Computed values

Formula, Space group, Case, experiment, Functional, Remark, Result
Cd5Se2Te4Zn, "P3m1, trigonal", -, -, SCAN+rVV10, -, directionally averaged hole effective mass (harmonic mean) 0.206 m₀
CSi, "Imm2, orthorhombic", at 4 GPa, "CSi (hexagonal, P63mc) at ambient pressure: band gap 3.26 eV", SCAN, -, theoretical bandgap energy 0.48 eV
ZB InP, -, +1% biaxial strain in the (110) plane, "unstrained InP (cubic (-43m), F-43m): band gap 1.35 eV", HSE06, -, theoretical bandgap energy 1.21 eV
LaNiZnGa2, I-4m2, -, -, OFR2, -, D(E) averaged from about 0.2 eV below to about 0.2 eV above EF 0.745 states/eV per atom
O2Sn, "Pbca, orthorhombic", "+1.5% biaxial strain in the (001) plane, other dimensions held", -, CAM-B3LYP, -, E(ε) − E(0) 6.687 meV/atom; avg. in-plane stress (+ = tension) 6.250 GPa
2H-MoTe2, P63/mmc, +0.5% uniaxial strain along [11-20], -, PBEsol on HSE06 bands + SOC, doubtful, directionally averaged electron mobility at room temperature 142.2 cm²/(V s)
zinc-blende CdS, -, +4.5% shear strain between [001] and [110], -, r2SCAN, -, E(ε) − E(0) 4.144 meV/atom; τ 1.163 GPa
AlF5Mn, "Immm, orthorhombic", -, -, r2SCAN, -, wavenumber of the lowest-lying optical phonon at the Brillouin zone centre (negative if imaginary) 26.25 cm⁻¹